Simulation summary

Ba10Sb4O3 (I4/mmm), temperature: 300 | self-consistent phonons (a learned potential corrected by r²SCAN, on DFT's structure as the potential relaxed it when warm) | dynamical stabilization temperature (SCPH, r2SCAN-corrected potential): 0.0 K | σ^A (300 K, SCPH, r2SCAN-corrected MLIP, no zero-point motion): 0.28
AgGaSe$_4$Zn$_2$ (I-42m) | self-consistent phonons (a learned potential corrected by r²SCAN, on DFT's structure as the potential relaxed it when warm) | dynamical stabilization temperature (SCPH, r2SCAN-corrected potential): 0.0 K | σ^A (300 K, SCPH, r2SCAN-corrected MLIP, no zero-point motion): 0.26 | static-limit frequency of the lowest-lying mode that doubles the unit cell, from SCPH at 300 K with a machine-learned potential corrected to the r2SCAN level: 38 cm^-1 | static SCPH frequency of the lowest zone-center optical mode at 300 K using an r2SCAN-corrected MLIP: 44 cm^-1 | static frequency of the lowest zone-center optical phonon, if polar, at 300 K (SCPH, r2SCAN-corrected potential): 44 cm^-1 | minimum static SCPH frequency in the supercell at 300 K with a machine-learned potential corrected to r2SCAN: 30 cm^-1